Simulation summary

At the r2SCAN+rVV10 level, La3IrBiO (space group P21/m) shows a wavelength of the reflectance dip of 720 nm and a reflectance at the dip of 36 %.
According to DFT (r2SCAN), K₄PbO₄ (space group #2) has a CBM effective mass of 0.59 mₑ.
According to DFT (r2SCAN), Nb₆NiRh (space group #200) has a density of states at the Fermi energy of 0.76 per eV per atom.
At the DFT (r2SCAN) level, ErPa₄O₁₀ (space group #87) shows a d_NN(Pa–O) of 2.33 angstrom and a d_NN(Er–O) of 2.36 angstrom.
At the DFT (r2SCAN) level, Cu₆Zn₃Si (space group #11) shows a mean Bader effective charge Q_B of Cu of -0.10 e, a mean Bader effective charge Q_B of Zn of 0.20 e and a mean Bader effective charge Q_B of Si of 0.00 e.
At the DFT (r2SCAN) level, Mg₂AlSn (space group #139) shows a perceptual lightness L* of 90, an a* value of 2, a yellowness (b*) of 0.00 and a chroma C* of 2.
According to DFT (r2SCAN), ZrNb₂V₉ (space group #166) has a mean atoms-in-molecules (AIM) basin volume for Zr of 15.1 Å^3, a mean atoms-in-molecules (AIM) basin volume for Nb of 18.2 Å^3 and a mean atoms-in-molecules (AIM) basin volume for V of 14.7 Å^3.
According to DFT (r2SCAN), La₂NiPt₃Ge₄ (space group #115) has a ΔE_f of -0.95 eV per atom.
At the DFT (r2SCAN) level, SrCaPdGa (space group #38) shows an interband contribution to ε_2 at 3 eV of 4.7 and an interband contribution to ε_2 at 5 eV of 3.2.
At the DFT (r2SCAN) level, Ta₃Mn₈Si (space group #156) shows a N(E_F) including spin-orbit coupling of 0.70 per eV per atom and a cohesive energy including spin-orbit coupling of 4.47 eV per atom.
According to r2SCAN+rVV10, MgMn₃Se₄ (space group #31) has a d_NN(Mn–Se) of 2.51 angstrom and a d_NN(Mg–Se) of 2.56 angstrom.
According to DFT (r2SCAN), Mn₆GeSi (space group #123) has a density of states at the Fermi energy of 0.43 per eV per atom.
At the DFT (r2SCAN) level, Y₂Pt₃AgSn₄ (space group #115) shows a 4d-projected local density of states at the Fermi level per eV per yttrium atom of 0.62, a 5d-projected local density of states at the Fermi level per eV per platinum atom of 0.22, a 4d-projected local density of states at the Fermi level per eV per silver atom of 0.071, a 5s-projected local density of states at the Fermi level per eV per tin atom of 0.042 and a 5p-projected local density of states at the Fermi level per eV per tin atom of 0.31.
According to r2SCAN+U+rVV10, Fr₂VCl₆ (space group #139) has a V/N of 30.2 Å^3/atom.
At the DFT (r2SCAN) level, La₂RuCuZn (space group #11) shows a reflectivity (450 nm) of 55 %, a reflectivity (550 nm) of 59 %, a reflectivity (633 nm) of 60 % and a reflectivity (650 nm) of 59 %.
At the r2SCAN+rVV10 level, CsRbHgBr₄ (space group #11) shows a Br 4p orbital occupancy per atom of 5.6 and a VBM-referenced center of mass of the occupied Br 4p partial DOS of -1.24 eV.
According to DFT (r2SCAN), Mg₂Rh₄AlGe (space group #123) has a plasma frequency ω_p of 4.68 eV, a square root of the mean-square Fermi velocity of 7.82 ×10⁵ m/s, a ρλ of 19.8 ×10⁻¹⁶ Ω m², a minimum unscreened plasma frequency of 4.46 eV, a maximum plasma frequency of 4.78 eV and a ρ × λ (best axis) of 19.1 ×10⁻¹⁶ Ω m².
According to r2SCAN+U shifted to the HSE06 gap, Sr₂Co(CO₃)F₅ (space group #14) has a refractive index along the b axis at 589 nm of 1.56, a 589 nm refractive index along an indicatrix axis inclined at 37° to a of 1.63 and a 589 nm refractive index for polarization 53° off the c-axis of 1.72.
According to DFT (r2SCAN), Sc₅Mg₂₄ (space group #217) has a μ_0M_s of 0.031 T and a DOS spin polarization at E_F of 23 %.
At the DFT (r2SCAN) level, CsLiGd₂O₄ (space group #63) shows an effective electron mass in the a direction of 0.44 mₑ, a m_e* along b of 1.1 mₑ and an effective electron mass in the c direction of 1.6 mₑ.
According to r2SCAN with spin–orbit coupling, C6H11O5N (space group P1) has a spin splitting ΔE_VB of 0.00 meV and a spin-orbit-induced spin splitting in the conduction band of 0.00 meV.
According to DFT (r2SCAN), CaCuGe₃ (space group #12) has a Cu 3d orbital occupancy per atom of 9.7, a normalized first moment of the occupied Cu 3d projected density of states about E_F of -3.99 eV, a Ge 4s orbital occupancy per atom of 1.5, a normalized first moment of the occupied Ge 4s projected density of states about E_F of -8.83 eV, a Ge 4p orbital occupancy per atom of 3.0 and a normalized first moment of the occupied Ge 4p projected density of states about E_F of -3.40 eV.
At the DFT (r2SCAN) level, Y₂CoIr₄P₃ (space group #115) shows a ΔE_f of -0.98 eV per atom.
At the DFT (r2SCAN) level, Pd₉ZnIn₂ (space group #123) shows a shear elastic modulus of 33.5 GPa, an elastic modulus (E) of 94.2 GPa, a ν of 0.40, a calculated density of 11.2 g/cm³, a bulk modulus of elasticity of 164 GPa and an A_U of 4.4.